cubic KTaO3, ε_[111] = -3%, uniaxial by r²SCAN → strain energy 10.10 meV atom⁻¹, σ_uniaxial (tensile > 0) -8.470 GPa
LaRh2As2 (P4/nmm, tetragonal), biaxially strained by +1.5% in the (001) plane by PET-OMAD-S (machine-learned potential) → strain energy 3.770 meV atom⁻¹, average in-plane normal stress (+ tensile, − compressive) 1.951 GPa
wurtzite HgTe (P63mc), -1.2% biaxial strain in the (11-20) plane by BLYP → strain energy 1.471 meV atom⁻¹, average in-plane normal stress (+ tensile, − compressive) -0.517 GPa
ordered Sn0.3125Ge0.4375Si0.25 (P3m1, trigonal), sheared by +3% between the [1-100] and [11-20] axes by GGA-PBEsol → strain energy 1.394 meV atom⁻¹, tangential stress 0.792 GPa
Pb2SeTe (R-3m), -1% biaxial strain in the (0001) plane by PET-MAD-S 1.6 (machine-learned potential) → strain energy 1.033 meV atom⁻¹, average in-plane normal stress (+ tensile, − compressive) -0.514 GPa
ordered Cd0.25Zn0.75S0.5Te0.5 (Cmm2, orthorhombic), biaxially strained by +1% in the (010) plane by GGA-PBEsol → strain energy 1.343 meV atom⁻¹, average in-plane normal stress (+ tensile, − compressive) 0.987 GPa
W2MoN3 (P3m1, trigonal), biaxially strained by -1% in the (0001) plane by PET-MAD-S 1.6 (machine-learned potential) → strain energy 1.514 meV atom⁻¹, average in-plane normal stress (+ tensile, − compressive) -1.963 GPa
FePt2Ni (Pmmm, orthorhombic), ε_[001] = +2.4%, uniaxial by MACE-MPA-0 (machine-learned potential) → strain energy 5.337 meV atom⁻¹, σ_uniaxial (tensile > 0) 4.895 GPa
ordered Sn0.1Si0.4Ge0.5 (R3m, rhombohedral), biaxially strained by +1% in the (0001) plane by MACE-MPA-0 (machine-learned potential) → strain energy 1.891 meV atom⁻¹, average in-plane normal stress (+ tensile, − compressive) 1.291 GPa
VCoSi (Amm2), +3% biaxial strain in the (001) plane by GGA-PBEsol (remark: doubtful) → strain energy 27.50 meV atom⁻¹
Cd3PSb (Pmm2, orthorhombic), +1% biaxial strain parallel to (001), zero out-of-plane strain by PET-OMat-S (machine-learned potential) → strain energy 1.555 meV atom⁻¹, average in-plane normal stress (+ tensile, − compressive) 0.868 GPa
LuLaTe6, 2D sheet, both in-plane lattice constants changed by +0.75% by PET-MAD-S 1.6 (machine-learned potential) → strain energy 1.461 meV atom⁻¹, average in-plane stress (tensile positive) 1.275 N/m
MoSeTe, 2D sheet, both in-plane lattice constants changed by -2.4% by GGA-PBEsol → strain energy 16.32 meV atom⁻¹, average in-plane stress (tensile positive) -3.381 N/m
ordered Cd0.5Zn0.5SnO3 (R3, rhombohedral), sheared by +1.2% between the [0001] and [11-20] axes by GGA-PBE → strain energy 0.087 meV atom⁻¹, tangential stress 0.241 GPa
ordered Mg0.5Zn0.5GeO3 (R3, rhombohedral), ε_[11-20] = -2.4%, uniaxial by rigid-ion Morse (force field) → strain energy 5.429 meV atom⁻¹, σ_uniaxial (tensile > 0) -7.359 GPa
MoSTe, sheet, +2% biaxial strain in its plane by AM05 → strain energy 10.82 meV atom⁻¹, average in-plane stress (tensile positive) 2.541 N/m
Zn3PSb (Pmm2, orthorhombic), biaxially strained by +1.2% in the (001) plane by GGA-PBEsol (remark: doubtful) → strain energy 1.636 meV atom⁻¹
TaSbO5 (P2/m, monoclinic), +2.4% biaxial strain parallel to (001), zero out-of-plane strain by AM05 (remark: doubtful: it includes the strain energy of another functional's geometry) → strain energy 37.63 meV atom⁻¹
ordered Cd0.5Zn0.5S0.75Se0.25 (P3m1, trigonal), biaxially strained by -3% in the (0001) plane by PET-OMAD-S (machine-learned potential) → strain energy 14.61 meV atom⁻¹, average in-plane normal stress (+ tensile, − compressive) -3.521 GPa
ordered Ge0.25Si0.75O2 (C2/m, monoclinic), biaxially strained by -1% in the (100) plane by CHGNet 0.3.0 (machine-learned potential) → strain energy 2.185 meV atom⁻¹, average in-plane normal stress (+ tensile, − compressive) -3.946 GPa
CrN (I4/mmm), +2% uniaxial strain along [001], other dimensions held by SevenNet-l3i5 (machine-learned potential) → strain energy 2.022 meV atom⁻¹, σ_uniaxial (tensile > 0) 3.591 GPa
LuY2Ni3Sb3 (P3m1, trigonal), ε_[11-20] = -2%, uniaxial by GGA-PBE → strain energy 3.768 meV atom⁻¹, σ_uniaxial (tensile > 0) -2.823 GPa
Mg2SiSe6S, 2D sheet, both in-plane lattice constants changed by -0.75% by PET-OMat-S (machine-learned potential) (remark: doubtful: the cells may differ in a second way, such as a distortion that only some of them made, so their differences needn't come from the stated change) → strain energy 26.23 meV atom⁻¹, average in-plane stress (tensile positive) 1.981 N/m
Rb2KAsF6 (Fm-3m, cubic), sheared by +1.5% between the [001] and [110] axes by PET-OMat-S (machine-learned potential) → strain energy 0.064 meV atom⁻¹, tangential stress 0.078 GPa
MgZn2O3 (Cm), +3.6% biaxial strain in the (100) plane by rigid-ion Morse (force field) → strain energy 16.68 meV atom⁻¹, average in-plane normal stress (+ tensile, − compressive) 6.255 GPa
LiBiTeO6 (Imma, orthorhombic), +1.5% biaxial strain parallel to (001), zero out-of-plane strain by GGA-PBEsol → strain energy 4.560 meV atom⁻¹, average in-plane normal stress (+ tensile, − compressive) 3.050 GPa
Sn3SeTe2 (C2/m, monoclinic), ε_[010] = +0.8%, uniaxial by PET-MAD-S 1.6 (machine-learned potential) → strain energy 0.262 meV atom⁻¹, σ_uniaxial (tensile > 0) 0.328 GPa
hexagonal BN, +2.4% strain along [11-20], no Poisson relaxation by GFN1-xTB (tight binding) → strain energy 13.29 meV atom⁻¹, σ_uniaxial (tensile > 0) 18.85 GPa
SnSi2O6 (C222, orthorhombic), ε_[010] = +3%, uniaxial by GGA-PBE → strain energy 2.307 meV atom⁻¹, σ_uniaxial (tensile > 0) 1.534 GPa
ordered Cd0.5Hg0.5S0.5Se0.5 (R3m, rhombohedral), +2.4% strain along [0001], no Poisson relaxation by PET-OMAD-S (machine-learned potential) → strain energy 4.035 meV atom⁻¹, σ_uniaxial (tensile > 0) 1.998 GPa
ZrSnSe4, 2D sheet, both in-plane lattice constants changed by +1.5% by GGA-PBE → strain energy 3.993 meV atom⁻¹, average in-plane stress (tensile positive) 0.985 N/m
InGa2Al3N6 (P3m1, trigonal), sheared by +3.38% between the [1-100] and [0001] axes by MACE-MPA-0 (machine-learned potential) → strain energy 3.023 meV atom⁻¹, tangential stress 2.406 GPa